reaction Mo((CH3)3CN)2(N(CH3)2)2(g) + 6 (CH3)3CNH2(g) → Mo(s) + 12 CH3CH2CH3(g) + 5 N2(g)
functional: rev-vdW-DF2
remark: this method missed its lab check, putting depositions too far uphill
reaction energy (electronic): -1.68 eV
Gibbs free energy of reaction at 200 °C and 1 bar partial pressure of each gas: -9.82 eV
Gibbs free energy of reaction at 300 °C and 1 bar partial pressure of each gas: -11.35 eV
Gibbs free energy of reaction at 400 °C and 1 bar partial pressure of each gas: -12.86 eV

the reaction RuO4(g) + 1/3 (CH3)3CNH2(g) → Ru(s) + 4/3 CO2(g) + 1/3 NH3(g) + 4/3 H2O(g)
functional: optB88-vdW//rev-vdW-DF2
remark: this method missed its lab check, putting depositions too far uphill
reaction energy (electronic): -4.46 eV
Gibbs free energy of reaction at 200 °C and 1 bar partial pressure of each gas: -5.63 eV
Gibbs free energy of reaction at 300 °C and 1 bar partial pressure of each gas: -5.88 eV
Gibbs free energy of reaction at 400 °C and 1 bar partial pressure of each gas: -6.12 eV

reaction Ni(Me-amd)2(g) + 3 SiH2I2(g) → NiSi(s) + 2 CH3NC(CH3)NCH2(g) + 2 SiHI3(g) + 3 H2(g), Me-amd: N,N'-dimethylacetamidinate
functional: r2SCAN+rVV10//rev-vdW-DF2
remark: this method missed its lab check, putting depositions too far uphill
reaction energy (electronic): 1.00 eV
Gibbs free energy of reaction at 200 °C and 1 bar partial pressure of each gas: -1.11 eV
Gibbs free energy of reaction at 300 °C and 1 bar partial pressure of each gas: -1.47 eV
Gibbs free energy of reaction at 400 °C and 1 bar partial pressure of each gas: -1.84 eV

reaction Ir(EtCp)(chd)(g) + 69/2 O3(g) → Ir(s) + 13 CO2(g) + 69/2 O2(g) + 17/2 H2O(g), chd: 1,3-cyclohexadiene
functional: RPBE//rev-vdW-DF2
remark: this method missed its lab check, putting depositions too far uphill
reaction energy (electronic): -122.14 eV
Gibbs free energy of reaction at 200 °C and 1 bar partial pressure of each gas: -135.85 eV
Gibbs free energy of reaction at 300 °C and 1 bar partial pressure of each gas: -138.84 eV
Gibbs free energy of reaction at 400 °C and 1 bar partial pressure of each gas: -141.74 eV

deposition of TiSi2(s) from Ti(C6H6)2(g) and 2 SiH2Cl2(g), releasing 2 C6H6(g) and 4 HCl(g)
functional: rev-vdW-DF2
remark: this method missed its lab check, putting depositions too far uphill
reaction energy (electronic): 1.22 eV
Gibbs free energy of reaction at 200 °C and 1 bar partial pressure of each gas: -0.58 eV
Gibbs free energy of reaction at 300 °C and 1 bar partial pressure of each gas: -0.94 eV
Gibbs free energy of reaction at 400 °C and 1 bar partial pressure of each gas: -1.31 eV

the reaction 1/2 [RhCl(PF3)2]2(g) + 1/2 Zn(C2H5)2(g) → Rh(s) + 1/2 ZnCl2(g) + 2 PF3(g) + 1/2 C2H4(g) + 1/2 C2H6(g)
functional: r2SCAN+rVV10//rev-vdW-DF2
remark: this method missed its lab check, putting depositions too far uphill
reaction energy (electronic): 0.86 eV
Gibbs free energy of reaction at 200 °C and 1 bar partial pressure of each gas: -1.11 eV
Gibbs free energy of reaction at 300 °C and 1 bar partial pressure of each gas: -1.49 eV
Gibbs free energy of reaction at 400 °C and 1 bar partial pressure of each gas: -1.85 eV

the reaction Ti(CH3CH(CH3)O)4(g) + Al(CH3CH(CH2)CH3)3(g) → TiAl(s) + 47/16 CH3C(CH2)CH3(g) + 15/4 CH3CH(CH3)OH(g) + 1/4 CH3CHCH2(g) + 1/4 CO(g)
functional: RPBE//rev-vdW-DF2
remark: this method missed its lab check, putting depositions too far uphill
reaction energy (electronic): 4.74 eV
Gibbs free energy of reaction at 200 °C and 1 bar partial pressure of each gas: 0.59 eV
Gibbs free energy of reaction at 300 °C and 1 bar partial pressure of each gas: -0.21 eV
Gibbs free energy of reaction at 400 °C and 1 bar partial pressure of each gas: -1.01 eV

reaction Ni(tmeda)Cl2(g) + 2 SiH3CH3(g) → NiSi2(s) + tmeda(g) + C2H2(g) + 4 H2(g) + 2 HCl(g), tmeda: tetramethylethylenediamine
functional: r2SCAN+rVV10//rev-vdW-DF2
remark: this method missed its lab check, putting depositions too far uphill
reaction energy (electronic): 4.37 eV
Gibbs free energy of reaction at 200 °C and 1 bar partial pressure of each gas: 0.74 eV
Gibbs free energy of reaction at 300 °C and 1 bar partial pressure of each gas: 0.12 eV
Gibbs free energy of reaction at 400 °C and 1 bar partial pressure of each gas: -0.52 eV